Calculated properties

Compound	Space group	Theory	G_Hill [GPa]	E_VRH [GPa]	Elastic stiffness coefficient c11 [GPa]	Elastic stiffness coefficient c12 [GPa]	Elastic stiffness coefficient c13 [GPa]	Elastic stiffness coefficient c33 [GPa]
CaCd2AsSb	P3m1	optPBE-vdW	22.08	56.65	79.45	32.36	25.02	69.57